{"compound": "potassium rubidium gallium fluoride KRbGa2F6", "space_group": "P1", "method": "HSE06", "remark": "doubtful: it includes the strain energy of another functional's geometry", "alloy formation enthalpy from the P-1 parent compounds RbGaF3 and KGaF3 [meV per atom]": 1.677}